Computed values

HSE06 gives a lithium interstitial defect (Liᵢ) in C [Fd3̄m] (charge +1) (remark: from a small supercell, whose images affect the defect strongly) a diagonal element of the isotropic on-site force-constant matrix of Li of 29.9 eV/Å².